{"formula": "MoN2V", "sg": "No. 164", "xc": "revTPSS", "density of electronic states g(E) within roughly 0.2 eV on either side of the Fermi level [states/eV per atom]": 0.467, "mean Fermi velocity ⟨vF⟩ [10⁵ m/s]": 4.960}
{"formula": "MnOsCoNi5", "sg": "Pmm2", "xc": "DFT-r2SCAN", "density of electronic states g(E) within roughly 0.2 eV on either side of the Fermi level [states/eV per atom]": 0.686, "spin polarisation in the vicinity of the Fermi level [%]": 6.80, "maximum local spin moment [μ_B]": 3.632}
{"formula": "Ag4CuAl5", "sg": "P-6m2", "xc": "LDA (VWN)", "density of electronic states g(E) within roughly 0.2 eV on either side of the Fermi level [states/eV per atom]": 0.239}
{"formula": "Pb2ZrTaO6", "sg": "P4/mmm", "xc": "AM05", "density of electronic states g(E) within roughly 0.2 eV on either side of the Fermi level [states/eV per atom]": 0.378}